{"formula": "ZnCdTe2", "case": "film, in (11-20) orientation,, approx. thickness: 9 Å, orientation: {110} (parent cubic basis)", "xc": "PBE", "EA [eV]": 3.6}
{"formula": "Ga2ZnS4", "case": "nanosheet", "xc": "r2SCAN+D4", "EA [eV]": 3.7}
{"formula": "InBP2", "case": "film, in (11-20) orientation,, ~7 Å thick, indexed on the ordered crystal's axes, outermost P replaced by N", "xc": "LDA", "EA [eV]": 4.2}
{"formula": "Li4NF", "sg": "I41/a", "case": "(001) surface, 7.4 Å film", "xc": "PBE", "EA [eV]": 1.5}
{"formula": "NaLiH4N2", "sg": "Fdd2", "case": "(010) surface, 6.3 Å film", "xc": "PBEsol", "EA [eV]": 1.6}
{"formula": "hexagonal ZnSe", "case": "(11-20) facet, slab thickness = 4.0 Å", "observed": "ZnSe (F-43m): electron affinity 4.09 eV (approximate value)", "xc": "HSE06@PBE", "EA [eV]": 3.0}
{"formula": "hexagonal diamond (C)", "case": "(0001) facet, 8.3 Å thick hydrogen-passivated film", "xc": "PBEsol", "EA [eV]": 0.8}
{"formula": "monoclinic As2Se3", "sg": "P21/c", "case": "sheet, 1 layer", "xc": "r2SCAN+rVV10", "EA [eV]": 3.6}